Simulation summary

compound  symmetry  case  functional  formation energy with the Fermi level at midgap [eV]
wurtzite ZnS  P63mc  Zn on S's site, in the growth that favours it most  r²SCAN with HSE06 band edges  3.00